First-principles data

Calculations on AlIn3Sb4 in Pc with SCAN0 yield a calculated band gap of 1.40 eV.

Calculations on Sb3Se4 in R-3m (-2.4% uniaxial strain along [11-20]) with r2SCAN+D3(BJ) yield a calculated band gap of 0.00 eV.